Computed values

PBEsol on HSE06 bands+SOC predicts that ordered Cd<sub>0.5</sub>Zn<sub>0.5</sub>S (space group No. 115) has an electron mobility averaged over all directions at 300 K of 409.4 cm² V⁻¹ s⁻¹, an ab-plane electron mobility μ<sub>e</sub> at T = 300 K of 409.4 cm² V⁻¹ s⁻¹, a mobility of electrons parallel to the c axis at T = 300 K of 409.2 cm² V⁻¹ s⁻¹, a 300 K hole mobility μ<sub>p</sub>, avg. over crystal directions of 42.68 cm² V⁻¹ s⁻¹, a basal-plane hole mobility at 300 K of 44.00 cm² V⁻¹ s⁻¹ and a hole mobility parallel to c at T = 300 K of 40.02 cm² V⁻¹ s⁻¹.
PBEsol on HSE06 bands+SOC gives SrZnAsH (space group P3m1) an electron mobility averaged over all directions at 300 K of 112.0 cm² V⁻¹ s⁻¹, an ab-plane electron mobility μ<sub>e</sub> at T = 300 K of 145.7 cm² V⁻¹ s⁻¹, a mobility of electrons parallel to the c axis at T = 300 K of 44.59 cm² V⁻¹ s⁻¹, a 300 K hole mobility μ<sub>p</sub>, avg. over crystal directions of 124.0 cm² V⁻¹ s⁻¹, a basal-plane hole mobility at 300 K of 145.5 cm² V⁻¹ s⁻¹ and a hole mobility parallel to c at T = 300 K of 80.97 cm² V⁻¹ s⁻¹.
PBEsol on HSE06 bands+SOC gives ordered Sc<sub>0.5</sub>Al<sub>0.5</sub>N (space group No. 115) (+2% isotropic strain within the (110) plane) an electron mobility averaged over all directions at 300 K of 306.8 cm² V⁻¹ s⁻¹, a μ<sub>n</sub> (∥ strain plane, avg., 300 K) of 291.4 cm² V⁻¹ s⁻¹, an electron mobility perpendicular to the strained plane at 300 K of 337.7 cm² V⁻¹ s⁻¹, a 300 K hole mobility μ<sub>p</sub>, avg. over crystal directions of 52.52 cm² V⁻¹ s⁻¹, a mean mobility of holes parallel to the strained plane at 300 K of 66.85 cm² V⁻¹ s⁻¹ and a mobility of holes along the normal to the strained plane at T = 300 K of 23.88 cm² V⁻¹ s⁻¹.
PBEsol on HSE06 bands+SOC predicts that Ge<sub>2</sub>N<sub>2</sub>O (space group No. 44) has an electron mobility averaged over all directions at 300 K of 220.6 cm² V⁻¹ s⁻¹, a μ<sub>n</sub> (∥ strain plane, avg., 300 K) of 218.6 cm² V⁻¹ s⁻¹ and an electron mobility perpendicular to the strained plane at 300 K of 224.6 cm² V⁻¹ s⁻¹.